Calculated properties

Calculations on NaBaVF6 (P312) with SevenNet-l3i5 (machine-learned potential) yield a single-crystal elastic constant C44 of 26.88 GPa, a ν_H of 0.332, a longitudinal sound velocity v_l (polycrystalline) of 4.407 km s⁻¹, a polycrystalline transverse sound velocity of 2.212 km s⁻¹ and a θ_D from elastic constants of 285.8 K. With MACE-MPA-0 (machine-learned potential), we obtain for TaCoPt2Al4 (P4/mmm) a modulus of rigidity (Hill average) of 59.38 GPa, a Hill Young's modulus E_H of 160.9 GPa, a single-crystal elastic constant C11 of 248.0 GPa, a single-crystal elastic constant C12 of 157.6 GPa, a single-crystal elastic constant C13 of 162.2 GPa and a single-crystal elastic constant C33 of 208.8 GPa. Calculations on CrMnSb2O8 (Cmmm) (+2.25% shear strain between [010] and [100]) with DFT-HSE06 yield a total magnetic moment per atom of 0.58 μB/atom. Calculations on W2Mo2Ni (P1) (-1.5% equibiaxial strain in (001)) with DFT-PBEsol (remark: doubtful: it relaxed to a cell whose proportions differ from the given one's by over 8%) yield a computed VBM–CBM gap of 0.00 eV. With AM05, we obtain for LiLaSe2 (R-3m) a directionally averaged hole effective mass (harmonic mean) of 0.773 m0, a modulus of rigidity (Hill average) of 23.56 GPa, a Hill Young's modulus E_H of 58.91 GPa, a single-crystal elastic constant C11 of 84.09 GPa and a single-crystal elastic constant C12 of 26.04 GPa. With r2SCAN+D3(BJ)-ATM, we obtain for C4H8I4Sn (P-421c) a computed VBM–CBM gap of 3.34 eV. Calculations on Ca2SiSe4 (P2_1/m) (in the Ca2SiS4 lattice) with DFT-HSE06 yield a computed lowest direct bandgap of 2.829 eV. Calculations on CoGeOS (P4/nmm) with DFT-r2SCAN yield a computed VBM–CBM gap of 0.00 eV. With MACE-MPA-0 (machine-learned potential), we obtain for Sr2Au3Ag4 (Fmmm) a formation energy of -0.36 eV/atom. Calculations on FeRh7 (I4/mmm) with PBEsol+SOC yield a density of states within about 0.2 eV of the Fermi energy of 1.312 states/eV per atom, a largest on-site spin moment of 2.745 μ_B and a largest absolute orbital contribution to an atom's magnetic moment of 0.064 μ_B. With PET-MAD-S 1.6 (machine-learned potential), we obtain for Pt4Cu2InGa (P4/mmm) a formation energy of -0.41 eV/atom. Calculations on TaS3 (P2_1/m) with PET-OMat-S (machine-learned potential) (remark: doubtful: it includes the strain energy of another functional's geometry) yield a formation energy of -0.76 eV/atom. With DFT-PBEsol, we obtain for orthorhombic NiGe (Pnma) ((001) biaxial strain, ε_∥ = +2%, ε_⊥ = 0) a density of states within about 0.2 eV of the Fermi energy of 0.288 states/eV per atom and an average in-plane stress (σ_xx + σ_yy)/2 (tensile > 0) of 6.663 GPa. With SevenNet-l3i5 (machine-learned potential), we obtain for MoCr3Al2C2 (P3m1) a single-crystal elastic constant C44 of 67.35 GPa, a ν_H of 0.323, a longitudinal sound velocity v_l (polycrystalline) of 6.596 km s⁻¹, a polycrystalline transverse sound velocity of 3.376 km s⁻¹ and a θ_D from elastic constants of 495.2 K. With DFT-r2SCAN, we obtain for ordered Hg0.2Cd0.8S (I-4) a formation energy of -0.67 eV/atom. With DFT (LDA), we obtain for Hf4ZrBN4 (I4/m) a computed VBM–CBM gap of 0.00 eV. Calculations on ordered LaAs0.8Sb0.2 (I4/mmm) with SCAN yield a computed VBM–CBM gap of 0.00 eV. Calculations on ilmenite-type ZnGeO3 (R-3) (-2.25% biaxial strain in the (11-20) plane) with DFT-r2SCAN yield a computed VBM–CBM gap of 3.25 eV. Calculations on ZnAu2Ga (P63/mmc) (at 10 GPa) with vdW-DF2 yield a mean atomic volume of 18.5 Å³/atom. With r2SCAN+SOC, we obtain for Cr3Si-type Nb3Al (ε_[001] = -1%, uniaxial) a mean atomic volume of 17.4 Å³/atom. Calculations on purple plague (AuAl2) (Fm-3m) ((111) biaxial strain, ε_∥ = +2%, ε_⊥ = 0) with EAM (force field) yield a strain-induced change in total energy of 4.975 meV/atom and an average in-plane stress (σ_xx + σ_yy)/2 (tensile > 0) of 1.951 GPa. Calculations on PtSe2 (Pa-3) with rev-vdW-DF2 yield a formation energy of -0.21 eV/atom. Calculations on Mg2SSe (P3m1) with SevenNet-l3i5 (machine-learned potential) yield a modulus of rigidity (Hill average) of 17.69 GPa, a Hill Young's modulus E_H of 47.44 GPa, a single-crystal elastic constant C11 of 75.88 GPa, a single-crystal elastic constant C12 of 40.96 GPa, a single-crystal elastic constant C13 of 33.98 GPa and a single-crystal elastic constant C33 of 78.01 GPa. Calculations on vacancy-ordered double perovskite Cs2TeBr6 (ε_[001] = +0.75%, uniaxial) with DFT-HSE06 yield a m_e* of 0.48 m0.